DFT results

Q: What does rev-vdW-DF2//r²SCAN+rVV10 give for the reaction [C7H18NO2Si]* + Ru(tmm)(CO)3 → [C7H18NO2Si]Ru(tmm)(CO)2* + CO (Ru(tmm)(CO)3 = tricarbonyl(trimethylenemethane)ruthenium) at a full inhibitor layer of (3-aminopropyl)triethoxysilane (bound by APTES + H* → SiC7H18NO2* + C2H6O; 0.7 per nm²) on methylated amorphous SiO2 as a model for SiOCH, with 2.8 Si–CH3 nm⁻² and 1.4 OH nm⁻² (lateral cell area: 1.45 nm²) (remark: not checked against measurements; one patch of a glass that a learned potential made; the slab may have a lower form)?
A: The ΔEr for forming the adsorbed products from the non-interacting reactants is 0.31 eV and the ΔEr for non-interacting reactants going to non-interacting products is 0.48 eV.

Task: estimate the rev-vdW-DF2//r²SCAN+rVV10 result for the reaction O-[C5H5N]* + MoO2Cl2 → O-MoOCl2(O[C5H5N])* at a full inhibitor layer of pyridine (bound by pyridine → C5H4N* + H*; 2.0 per nm²), less one molecule per cell, on Mo native oxide, modeled as a-MoO3 with 4.1 OH/nm² (lateral cell area: 1.46 nm²) (remark: not checked against measurements; one patch of a glass that a learned potential made).
Answer: ΔEr for forming the adsorbed products from the non-interacting reactants 0.26 eV

Task: estimate the ωB97M-V//r²SCAN+rVV10 result for the reaction MoO2Cl2 → MoO2Cl(H)* + Cl* (addition of the surface's O-H to its oxo ligand, with what it took from the surface in brackets, in which further bonds part too) on aminated monoclinic HfO2(001), with 3.8 bridging NH2 and 3.8 bridging OH per nm² (1.06 nm² cell) (remark: not checked against measurements; other bonds change too; the slab has a lower form).
Answer: ΔEr for forming the adsorbed products from the non-interacting reactants -1.88 eV

Q: What does r²SCAN+rVV10 give for the reaction Co(CO)3(NO) → Co(CO)2(NO)* + CO* on pristine TiN(100) (lateral cell area: 1.16 nm²) (remark: not checked against measurements; a structure isn't fully relaxed)?
A: The ΔE_rxn (separated reactants → adsorbed products, surface annealed) is -2.21 eV.

Task: estimate the r²SCAN+rVV10 result for the reaction MoCl5 → MoCl5* (between the inhibitors) at a full inhibitor layer of pinacolborane (bound by HBpin → BC6H12O2* + ½ H2; 2.7 per nm²) on clean (110) surface of tungsten (lateral cell area: 1.48 nm²) (remark: not checked against measurements; the inhibitors move aside, over an unknown barrier).
Answer: ΔEr for forming the adsorbed products from the non-interacting reactants -3.41 eV

Q: What does optB88-vdW//r²SCAN+rVV10 give for the reaction Hf(MeCp)2Me(OMe) → C14H19HfO* + H* (by C-H scission; Hf(MeCp)2Me(OMe) = methoxo(methyl)bis(methylcyclopentadienyl)hafnium) on clean (0001) surface of ruthenium (lateral cell area: 1.01 nm²) (remark: not checked against measurements; other bonds change too)?
A: The ΔEr for forming the adsorbed products from the non-interacting reactants is -2.44 eV.

Q: What does HSE06-D3(BJ)//r²SCAN+rVV10 give for the reaction [C5H7O2]* + TiCl4 → Cl* + [C5H7O2]TiCl3* at a full inhibitor layer of acetylacetone (enol) (bound by Hacac + OH* → C5H7O2* + H2O; 2.0 per nm²), less one molecule per cell, on amorphous TiO2 with 4.1 OH/nm² (lateral cell area: 1.46 nm²) (remark: not checked against measurements; one patch of a glass that a learned potential made)?
A: The ΔEr for forming the adsorbed products from the non-interacting reactants is -0.72 eV.

Q: What does HSE06-D3(BJ)//r²SCAN+rVV10 give for the reaction O-H* + MoCl5 → O-MoCl4* + HCl at a full inhibitor layer of (dimethylamino)trimethylsilane (bound by SiMe3(NMe2) + H* → SiC3H9* + C2H7N; 3.4 per nm²), less one molecule per cell, on dimerized Si(100)-(2×1) slab bearing one OH per dimer along one side of the row and one H per dimer along the other (lateral cell area: 1.18 nm²) (remark: not checked against measurements)?
A: The ΔEr for forming the adsorbed products from the non-interacting reactants is -1.11 eV and the ΔEr for non-interacting reactants going to non-interacting products is -0.82 eV.

Q: What does r²SCAN+rVV10 give for the reaction Ru(tmm)(CO)3 → Ru(tmm)(CO)2* + CO* (Ru(tmm)(CO)3 = tricarbonyl(trimethylenemethane)ruthenium) on clean (110) surface of copper (lateral cell area: 1.08 nm²) (remark: not checked against measurements)?
A: The ΔE_rxn (separated reactants → adsorbed products, surface annealed) is -2.37 eV.

Q: What does r²SCAN+rVV10 give for the reaction C8H11O3Si* + H2 → C8H12O3Si + H* at a full inhibitor layer of trimethoxy(phenyl)silane (bound by SiPh(OMe)3 + H* → SiC8H11O2* + CH4O; 1.8 per nm²) on amorphous Al2O3 with 7.2 OH/nm² (lateral cell area: 1.11 nm²) (remark: this method missed its lab check on layers' densities and losses; one patch of a glass that a learned potential made; other bonds change too; the slab has a lower form)?
A: The ΔEr for forming the adsorbed products from the non-interacting reactants is 1.25 eV, the ΔEr for non-interacting reactants going to non-interacting products is 3.05 eV and the desorption energy of the gaseous by-product is 1.80 eV.

Q: What does optB88-vdW//r²SCAN+rVV10 give for the reaction Si-H* + Ru(dmbd)(CO)3 → Si-Ru(CO)3(dmbd·H)* (Ru(dmbd)(CO)3 = tricarbonyl(2,3-dimethylbutadiene)ruthenium) on H-terminated Si0.5Ge0.5(100)-(2×1) (one H per dimer atom) (lateral cell area: 1.22 nm²) (remark: not checked against measurements; one random arrangement of the alloy)?
A: The ΔEr for forming the adsorbed products from the non-interacting reactants is -0.45 eV.

Q: What does r²SCAN+rVV10 give for the reaction C11H19O2* + H2 → Hthd + H* at a full inhibitor layer of 2,2,6,6-tetramethyl-3,5-heptanedione (enol) (bound by Hthd → C11H19O2* + ½ H2; 1.3 per nm²) on clean (110) surface of molybdenum (lateral cell area: 1.54 nm²) (remark: this method missed its lab check on layers' densities and losses)?
A: The ΔEr for forming the adsorbed products from the non-interacting reactants is 0.11 eV, the ΔEr for non-interacting reactants going to non-interacting products is 3.00 eV and the desorption energy of the gaseous by-product is 2.89 eV.

Task: estimate the r²SCAN+rVV10 result for the reaction O-H* + MoCl5 → O-MoCl4* + HCl at a full inhibitor layer of trimethoxy(propyl)silane (bound by Si(nPr)(OMe)3 + H* → SiC5H13O2* + CH4O; 2.0 per nm²) on a-WO3 surface (4.1 OH nm⁻²) representing the native oxide of tungsten (lateral cell area: 1.46 nm²) (remark: not checked against measurements; a surface atom is drawn up, over an unknown barrier; one patch of a glass that a learned potential made).
Answer: ΔEr for forming the adsorbed products from the non-interacting reactants -0.45 eV and ΔEr for non-interacting reactants going to non-interacting products 0.23 eV

Task: estimate the rev-vdW-DF2//r²SCAN+rVV10 result for the reaction [C4H10O3P]* + Ru(tmm)(CO)3 → [C4H10O3P]Ru(tmm)(CO)2* + CO (Ru(tmm)(CO)3 = tricarbonyl(trimethylenemethane)ruthenium) at a full inhibitor layer of butylphosphonic acid (bound by BuPO3H2 + OH* → PC4H10O3* + H2O; 4.7 per nm²) on amorphous Ta2O5 with 4.7 OH/nm² (lateral cell area: 1.27 nm²) (remark: not checked against measurements; one patch of a glass that a learned potential made; the slab has a lower form).
Answer: ΔEr for forming the adsorbed products from the non-interacting reactants 2.42 eV

Q: What does optB88-vdW//r²SCAN+rVV10 give for the reaction MoCl5 → MoCl5* (between the inhibitors) at a full inhibitor layer of (dimethylamino)trimethylsilane (bound by SiMe3(NMe2) → SiC5H14N* + ½ H2; 1.9 per nm²) on clean (111) surface of iridium (lateral cell area: 1.59 nm²) (remark: not checked against measurements; the inhibitors move aside, over an unknown barrier)?
A: The ΔEr for forming the adsorbed products from the non-interacting reactants is -2.57 eV.

Task: estimate the rev-vdW-DF2//r²SCAN+rVV10 result for the reaction O-H* + RuCp2 → O-Ru(C5H5)* + CpH (RuCp2 = bis(cyclopentadienyl)ruthenium) on a-Si2N2O with NH2, OH and NH surface densities of 1.7, 3.4 and 3.4 nm⁻² (lateral cell area: 1.18 nm²) (remark: not checked against measurements; its edge-sharing tetrahedra may be unusually reactive; one patch of a glass that a learned potential made; the slab has a lower form).
Answer: ΔEr for forming the adsorbed products from the non-interacting reactants 0.64 eV, ΔEr for non-interacting reactants going to non-interacting products 2.23 eV and desorption energy of the gaseous by-product 1.60 eV